| compound | system | theory | remark | lower bound on log10 of the Mo(110)-to-H:SiC uptake rate ratio (250 °C) | lower bound on log10 of the Mo(110)-to-H:SiC uptake rate ratio (400 °C) | lower bound on log10 of the Mo(110)-to-H:SiC uptake rate ratio (550 °C) | upper limit of log10[r(Mo(110))/r(H-terminated SiC)] at 250 °C | upper limit of log10[r(Mo(110))/r(H-terminated SiC)] at 400 °C | upper limit of log10[r(Mo(110))/r(H-terminated SiC)] at 550 °C |
|---|---|---|---|---|---|---|---|---|---|
| bare Mo(110) versus 4H-SiC(0001), with one H on each top Si atom | initial uptake of MoCl5 with no inhibitor, precursor pressure at the surface 10 Pa | transition-state theory on optB88-vdW//r2SCAN+rVV10 (no better than guessing on published processes) | r2SCAN+rVV10 missed its lab check on sticking probabilities; first steps on ideal surfaces, not a film's selectivity; the limits are for a further step that takes 1 s or no time; this approach missed its lab check on selectivity; uptake on H-terminated SiC is rough; uptake on Mo(110) may be too high | 14.3 | 12.1 | 10.7 | 20.4 | 16.9 | 14.6 |